Calculated properties

r2SCAN meta-GGA predicts that the 99Ru Mössbauer effect in Sr$_2$RuIrIn$_4$ in Amm2 has a δ(Ru) relative to metallic Ru of -0.42 mm/s, an electric quadrupole interaction parameter eQV_zz for ruthenium of -0.40 mm/s, an electric field gradient (EFG) V$_{zz}$ at ruthenium nuclei of -5.20 ×10²¹ V/m² and an EFG asymmetry parameter η at the Ru site of 0.14. r2SCAN+U predicts that SrMn$_2$(PO$_4$)$_2$ in R$\bar{3}$ has a volume of 11.8 A^3/atom.